compound  symmetry  case  theory  ionization energy [eV]
orthorhombic BiAlTeO6  Pna21  (1 1 0) surface  r2SCAN meta-GGA  6.08
monoclinic Sc4Se3SCl4  P21/m  (0 0 1) surface  r²SCAN+D4  6.42